First-principles data

At the PBE level, a (010)-oriented surface of AlGaSb2 (Pmc21) (film thickness 22.7 Å) shows an ionization energy of 4.58 eV.
According to PBE, CN2Nb3 (P-6m2) has a lowest optical phonon at the zone centre (negative if imaginary) of 153.5 cm⁻¹.
Experimentally, undoped Mg3Sb2 (α, P-3m1) has a band gap of 0.82 eV (298 K). According to SCAN, the neutral Sb vacancy in α-magnesium antimonide (45 atoms per supercell) has a computed widest gap near the Fermi level of 0.525 eV and a computed gap between filled and empty levels of 0.000 eV.
According to r²SCAN+D4, Bi4S5Se (Pm) has a volume of 26.9 Å³ per atom.